Sb4 Te10 W3 Zr3 [R3m] (carriers: electrons) was studied in HSE06 with spin-orbit coupling where it matters, over all directions, where its mean electron effective mass equals 0.67 m_e. Within HSE06 with spin-orbit coupling where it matters, over all directions, As1 Ga7 N8 [Cmc2₁] (carriers: electrons) is found to have a mean electron effective mass of 0.66 m_e. Within r²SCAN+rVV10, without spin-orbit coupling, over all directions, Bi2 Hf1 O4 S1 [P2₁/c] is found to have a mean electron effective mass of 0.30 m_e. ZnIn2O2F4 [P42/mnm] was studied in r²SCAN+rVV10, without spin-orbit coupling, over all directions, where its mean electron effective mass equals 0.33 m_e. Within HSE06 with spin-orbit coupling where it matters, over all directions, In1 N1 S1 Zn1 [R3m] is found to have a mean electron effective mass of 0.14 m_e. In1 N1 O8 Zn4 [P2₁] (carriers: electrons) was studied in HSE06 with spin-orbit coupling where it matters, where its mean electron effective mass equals 0.55 m_e. Ca4 Li1 Na1 O2 Sb2 [I4/mmm] (carriers: both) was studied in HSE06 with spin-orbit coupling where it matters, over all directions, where its mean electron effective mass equals 0.20 m_e. GaGeSe [P-3m1] was studied in HSE06 with spin-orbit coupling where it matters, where its mean electron effective mass equals 0.12 m_e. Hf1 S1 Se2 [P2₁/m] (carriers: both) was studied in HSE06 with spin-orbit coupling where it matters, where its mean electron effective mass equals 0.28 m_e. In1 P1 S1 Si1 [Pmn2₁] was studied in HSE06 with spin-orbit coupling where it matters, over all directions, where its mean electron effective mass equals 0.42 m_e. Al1 Ga1 O3 [R3c] was studied in r²SCAN, without spin-orbit coupling, over all directions, where its mean electron effective mass equals 0.36 m_e. Zn3InPTe3 [R3m] (carriers: both) was studied in HSE06 with spin-orbit coupling where it matters, where its mean electron effective mass equals 0.13 m_e. Within HSE06 with spin-orbit coupling where it matters, over all directions, beryllium telluride [P6₃mc] is found to have a mean electron effective mass of 0.44 m_e. ottemannite tin sesquisulfide (carriers: electrons) was studied in HSE06 with spin-orbit coupling where it matters, where its mean electron effective mass equals 0.62 m_e. Within HSE06 with spin-orbit coupling where it matters, over all directions, CaGa2Si2As4 [R-3m] (carriers: electrons) is found to have a mean electron effective mass of 0.29 m_e. Within HSE06 with spin-orbit coupling where it matters, HgSiF6 [R-3] is found to have a mean electron effective mass of 0.70 m_e.